Calculated properties

sphalerite zinc telluride, As_{Zn} defect, charge state +1 by GGA-PBEsol (remark: from a small supercell, whose images affect the defect strongly) -> distance between As and its 4 nearest Te neighbours 2.79 Å, force constant k of the As–Te stretch (4 nearest Te atoms) 3.3 eV/Å²